First-principles data

When orthorhombic HfPtSi2 (space group Pmn21) is calculated with PET-OMAD-S (machine-learned potential), the volume is 15.2 Å³/atom.